the hexagonal BaIrO3 (10-10) surface (P63mc) (thickness t = 9.9 Å) was studied in PBEsol, where its density of states within about 0.2 eV of the Fermi level equals 0.445 states/eV per atom.
Within HISS, the (110) surface of Cd2OSe (I-42d) (5.9 Å film) is found to have an ionization potential of 6.5 eV.
orthorhombic MnFe3Co2 (Cmmm) was studied in PBEsol, where its lowest optical phonon at the zone centre (negative if imaginary) equals 150.5 cm⁻¹.
A neutral zinc antisite on the gold site (8-fold site) in hexagonal SrAu4Zn6 (P-6m2) (33-site supercell, all Δμ = 0 relative to the elemental phases) was studied in TM (remark: doubtful: it includes the strain energy of another functional's geometry), where its formation energy equals 0.5 eV.
Within HSEsol, tin replacing antimony in monoclinic In2AlP2Sb (Cm) (on 1 of 5 sublattice sites) (remark: doubtful) is found to have a computed widest gap near the Fermi level of 0.575 eV and a net spin moment of the cell of 1 μB.
Hydrogen replacing oxygen (site 2 of 2) in a sheet of MoO2Cl2 (on 1 of 8 sublattice sites) was studied in r²SCAN+rVV10 (remark: doubtful: the result may have an error that comes from the set-up or the analysis), where its largest spin moment on one atom equals 0.406 μB.
Within PBEsol, a neutral manganese antisite on the nickel site (site 3 of 3) in monoclinic Mn2Fe3Ni5 (P2/m) (supercell size: 30 atoms) (remark: doubtful) is found to have a mean outward shift of the defect site's first shell of neighbours of -0.020 Å and a largest shift of a host atom of 0.103 Å.
the trigonal NiCu2 (0001) surface (P-3m1) (thickness t = 6.1 Å) was studied in LDA (remark: doubtful: it includes the strain energy of another functional's geometry), where its surface energy equals 1.9 J/m².
monoclinic Hf3Rh4In (C2/m) was studied in HSE06, where its computed band gap equals 0.0 eV.
Within r²SCAN+D3(BJ)-ATM, cadmium replacing gallium in triclinic GaS2 (P-1) (on 1 of 12 sublattice sites) is found to have a net spin moment of the cell of 1 μB and a largest spin moment on one atom of 0.206 μB.
Within r2SCAN, the tetragonal Ta4Mn (101) surface (I4/m) (thickness t = 8.6 Å) is found to have a work function of 3.5 eV.
A 2D sheet of monoclinic NbMo2S5Se (Cm) (1L nanosheet) was studied in r²SCAN+D3(BJ) (remark: doubtful), where its work function equals 5.8 eV.
Ag2Al6As3PTe4 (Fmm2) was studied in HSE06, where its mean electron effective mass equals 0.38 electron masses.
Within SG4, the neutral silicon self-interstitial in orthorhombic Ca2Pt3PdSi4 (C222) (supercell size: 30 atoms) is found to have a density of states within about 0.4 eV of the Fermi level of 0.375 states/eV per atom.
Within r2SCAN, the neutral niobium self-interstitial in tetragonal Ca6NbO8 (I4/mmm) (supercell size: 30 atoms) is found to have a largest shift of a host atom of 0.180 Å.
the cubic SnPtGe (110) surface (F-43m) (thickness t = 11.0 Å) was studied in r2SCAN, where its work function equals 4.7 eV.